DFT results

- alpha-AsGaO₄, neutral vacancy on the oxygen sublattice (V_O), O-rich conditions: HSE formation energy 2.82 eV
- Hg3Cd8MnTe12 in P1, (10-1) surface: r2SCAN+rVV10 surface energy per unit area 0.34 J m-2
- LaNi₄Pt (131) surface in Cmmm: r²SCAN workfunction 3.92 eV
- rocksalt SY: r²SCAN ΔH_f -2.26 eV/atom
- MgCu2-type Al₂Sc (100) surface: r²SCAN surface energy per unit area 1.54 J m-2
- B₆Mn₅ in Cmmm: r²SCAN magnetic moment 1.03 μ_B/atom
- Sc2BiTe in Pbcm: r2SCAN+rVV10 modulus of rigidity 40 GPa, Young's modulus of elasticity 101 GPa
- CrCuP₂S₆ in P2₁/c: HSE calculated minimum direct band gap 2.32 eV
- Au₅InK₃ (011) surface in Imma: r²SCAN surface energy per unit area 0.49 J m-2
- Sc4GeSe3 in I4/mmm: r²SCAN Wulff shape elongation 1.05, equilibrium crystal shape (ECS) flatness 1, area-averaged γ of the equilibrium crystal shape (ECS) 0.63 J m-2, ΔE_f (5 nm particle) -1.545 eV/atom, sphericity of the Wulff shape 0.81, area fraction of {001} facets in the Wulff shape 31.9 %
- cubic CTi₂: r²SCAN Wulff shape elongation 1, equilibrium crystal shape (ECS) flatness 1, fraction of the Wulff shape covered by the predominant {hkl} family 69 %, area-averaged γ of the equilibrium crystal shape (ECS) 2.19 J m-2, ΔE_f (5 nm particle) -0.504 eV/atom, sphericity of the Wulff shape 0.90
- hexagonal GeSb₄Te₇ (101̄3) surface: the study of adsorption in HSE06 (starting from r2SCAN+D4's structures) HSE06 adsorption energy of CO -0.02 eV
- GeHoNaO₄ (301) surface in Pnma: r²SCAN surface energy per unit area 1.21 J m-2
- Ag₂CdSiTe₄ in I4̄2m: the study of doping limits (r2SCAN+rVV10, against HSE06's band edges) n-type doping limit below the conduction band minimum 0.66 eV, p-type doping limit above the VBM 0.08 eV
- MgO₆Ru₂ (110) surface in P4₂/mnm: r²SCAN surface energy per unit area 1.13 J m-2
- Al₃PtU₂ (101̄0) surface in P6₃/mmc: r²SCAN (remark: on (10−10), next to Al and U) DFT-r2SCAN reaction barrier for N₂ dissociation from the adsorbed molecular precursor 0.80 eV, adsorption energy ΔE_ads of N₂ dissociated into neighboring fragments, calculated with r2SCAN -4.53 eV
- β-SnS in Cmcm, interstitial Cl: the study of a defect (r2SCAN+rVV10, against HSE06's band edges) defect formation energy E_f (E_F at midgap, most favorable chemical potentials) 1.96 eV, ΔE_f of the interstitial (E_F at mid-gap, μ of the pure element) 0.32 eV
- ScTi2O5 in Cc: r2SCAN+U modulus of rigidity 86 GPa, Young's modulus of elasticity 224 GPa
- As₂MnPd₇ in I4/mmm: r²SCAN mass density 9.86 g/cm^3, ΔE vs. competing phases 18 meV atom⁻¹, atomization energy per atom 4.17 eV/atom, D(E_F) 0.37 per eV per atom
- CaBi6V4O20 in P-1: r2SCAN+U B_0 51 GPa
- Fe₂GaNi₅ in Cmmm: r²SCAN B_0 191 GPa
- half-Heusler RhScTe: DD-RSH-CAM with spin-orbit coupling calculated difference between the lowest direct and fundamental band gaps (E_dir − E_g) in DD-RSH-CAM 0.00 eV
- NpNbO4 in C2/c: r²SCAN Wulff shape elongation 1.07, equilibrium crystal shape (ECS) flatness 1.267, fraction of the Wulff shape covered by the predominant {hkl} family 25 %, area-averaged γ of the equilibrium crystal shape (ECS) 0.97 J m-2, ΔE_f (5 nm particle) -3.171 eV/atom, sphericity of the Wulff shape 0.93
- Ca₃Mo₂O₇ in Cmc2₁, element: O, temperature: 1200, vacancies: 2: PET-OMat, by classical dynamics log10 of the O tracer diffusion coefficient (or its upper bound) at 1200 K with 2% O vacancies, from MD with a universal interatomic potential -6.86 cm²/s, log10 partial ionic conductivity of oxygen at 1200 K with 2% of O sites unoccupied (MD with a universal ML force field, value or upper bound) -1.25 S/cm
- AlCuSTe in I2₁2₁2₁: HSE calculated energy band gap 1.85 eV
- Zr2Se in P63/mmc: r2SCAN+rVV10 ΔH_f -1.04 eV/atom
- Cu₂GeSTe₃Zn (010) surface in Cm: r²SCAN E_ad (intact H₂, r2SCAN) -0.07 eV
- Nb₇Re in I4/mmm: r²SCAN mean atomic volume 17.5 A^3/atom
- half-Heusler LiMgP: r2SCAN+rVV10 ΔH_f -0.89 eV/atom
- Au₆PdZn₂ in P4₂/mnm: r²SCAN B_0 150 GPa
- O₁₂Pb₄TiZr₃ in P1: HSE calculated energy band gap 3.96 eV
- Ca₇O₃₂SnZn₂₄ (11̄1) surface in P1: r²SCAN surface energy per unit area 0.73 J m-2